{"compound": "Zr2Ta4Ga3C3", "space_group": "C2/c", "method": "DFT (r2SCAN)", "n(Ga 4p) per atom summed over filled states": 2.3, "occupied Ga 4p band center relative to the Fermi level [eV]": -3.28, "n(C 2p) per atom summed over filled states": 3.2, "occupied C 2p band center relative to the Fermi level [eV]": -4.72}
{"compound": "K3Mg2CdCl9", "space_group": "P-3m1", "method": "r²SCAN+rVV10", "valence-band hole effective mass within the ab plane [mₑ]": 1.9, "hole effective mass along the c axis [mₑ]": 1.9}